Calculated properties

## C₂₄H₁₂Cl₄N₄O₂S₈ (#2), under an applied pressure of 0.5 GPa
rVV10 results
remark: without LO-TO splitting
highest zone-center phonon: 3199 cm⁻¹

## AuPd₄ (#71)
HSE results
remark: doubtful: it relaxed to a cell whose proportions differ from the given one's by over 8%
calculated band gap: 0.00 eV

## Ti6NbWFe4 (I4/mmm)
mBEEF results
remark: doubtful: it includes the strain energy of another functional's geometry
formation energy: -0.22 eV per atom

## NaYZn2Ga2 (P-3m1)
SevenNet-l3i5 (machine-learned potential) results
volume: 21.5 Å³ per atom

## ferroelectric LiTaO₃
GGA-PBEsol results
remark: doubtful
hole mass (harmonic mean over directions): 1.878 m_e

## C₁₀H₆Cl₂N₂S₂ (#2)
DD-r2SCANH results
calculated band gap: 4.78 eV

## CsCaSbCl₆ (#149), (0001) plane strained biaxially by +1%
r²SCAN results
calculated smallest direct gap: 3.882 eV

## Y₂SeO₆ (#121), lattice parameters set to Y₂SO₆ values
HSE12s results
calculated band gap: 6.28 eV

## TlCrIO₆ (#5), spin-parallel state
Hartree-Fock results
magnetic moment: 0.22 μB per atom

## ZrSc₂Ti₃Sn₃ (#38)
HSE results
density of states within about 0.2 eV of the Fermi level: 0.755 states/eV per atom

## chalcopyrite MgSiAs₂ (#122)
r²SCAN results
onset of strong absorption (10 per μm): 2.611 eV
reflectance at 589 nm: 31.26 %
refractive index at 589 nm: 3.536
extinction coefficient at 589 nm: 0.007
refractive index at 193 nm: 1.617
extinction coefficient at 193 nm: 2.451

## Pb₇SnSe₈ (#225), (001) plane strained biaxially by -1%
HSE results
calculated band gap: 0.27 eV